Computed values

Formula	Symmetry	System	experimental value	Functional	Remark	Result
Sc-Al compound Sc2Al3	P4/m	-	-	r²SCAN	-	calculated density 3.044 g/cm3; average nearest-neighbor distance ⟨d_NN⟩ 2.882 Å; unit-cell parameter a 6.688 Å; unit-cell edge length c 4.167 Å; average nearest-neighbor distance at the 12-coordinate Sc site 2.991 Å
lithium barium zirconium sulfide Li2Ba2ZrS5	C2/m	-1% (001) biaxial strain	-	r²SCAN	-	static dielectric constant 28
Cd-Ir-Sn compound CdIr2Sn2	P-3m1	+3% (0001) biaxial strain	-	r²SCAN	-	lowest optical phonon frequency at Γ (imaginary shown as negative) 66.18 cm⁻¹
Ba2PdAuP2	P-6m2	at 4 GPa	-	r²SCAN	-	average volume per atom 24 Å^3/atom
Ta-W compound Ta5W	P-3m1	under an applied pressure of 8 GPa	-	HSE06	-	mean density of states in a window of roughly ±0.2 eV centred on E_F 0.782 states/eV per atom
Ca4AsSeSCl	I-4m2	uniaxial strain ε = +0.5% along [100]	-	GGA-PBEsol	doubtful	orientationally averaged electronic relative permittivity ε_r,∞ 6.169; long-wavelength index of refraction (isotropic average) 2.484
niobium germanide NbGe2	Fddd	-	NbGe2 (P6222): formation enthalpy -20.8 kcal/mol (298 K)	GGA-PBEsol	-	heat of formation -0.4 eV atom⁻¹
MgZrIrIn	F-43m	+3% biaxial strain in the (001) plane, other dimensions held	-	r2SCANh	-	computed electronic band gap 1.1 eV
epsilon-Ni3N	-	+2.4% (10-10) biaxial strain	-	GGA-PBEsol	without LO-TO splitting	maximum zone-center phonon frequency (no LO-TO splitting) 636 cm⁻¹
Nb-Rh compound NbRh2	Cmcm	at the lattice parameters of WRh2	-	HSE06	-	computed electronic band gap 0.0 eV
MgTaAu2	I4/mmm	-	-	rev-vdW-DF2	-	heat of formation -0.2 eV atom⁻¹
W3TiC4	Cmm2	-	-	revTPSS	-	average volume per atom 10 Å^3/atom
RbCsZn2P2	P-3m1	-	-	SevenNet-0 (machine-learned potential)	-	average volume per atom 28 Å^3/atom
La-Ta-Nb-Ir compound LaTaNbIr2	I-4m2	-	-	r²SCAN	-	unit-cell parameter a 4.474 Å; unit-cell edge length c 10.63 Å; calculated density 12.44 g/cm3; average nearest-neighbor distance ⟨d_NN⟩ 2.756 Å
ScGa2AlN4	Amm2	+1.5% uniaxial strain along [100], other dimensions held	-	evGW0@r2SCAN	-	computed direct gap E_g,dir 4.119 eV
lanthanum palladium copper germanide La2PdCuGe2	P-6m2	-	-	HSE06	-	heat of formation -0.9 eV atom⁻¹